r2SCAN meta-GGA run on IrRuP in Pnma, #62 finished: ρ_calc = 12.63 g/cm3, cohesive energy per atom = 6.07 eV per atom, N(EF) = 0.344 per eV per atom